DFT results

otherwise H-passivated Si(001)-2×1 surface, reaction Si2H6(g) → SiH3* + SiH3* (dissociative adsorption) at neighbouring atoms of two dimers in one row (bare Si and bare Si), slab model with a 2.36 nm² lateral cell by r2SCAN+rVV10 (remark: not checked against measurements) → energy of adsorption before reaction, with negative values for bound states -0.38 eV, reaction energy from separated reactants to product -2.74 eV